Simulation summary

Task: estimate the r²SCAN+rVV10 result for the band of the O-H stretch of hydrogen-bonded OH bonded to Si (the higher in wavenumber of 2 such; one mode per cell) at the reacting site after the step O-SiMe3* + SiH2(NEt2)2 → O-SiH2(NEt2)* + SiMe3(NEt2) (earlier: SiMe3(NMe2) binds at O-H and loses NMe2 as HNMe2) on α-cristobalite SiO2(101) surface with 4.9 single silanol groups per nm² (1.6 nm² cell) (remark: such values missed their lab check in r2SCAN+rVV10; the product may have lower forms; rough for a hydrogen-bonded group).
Answer: Morse-corrected vibrational frequency 3342 cm^-1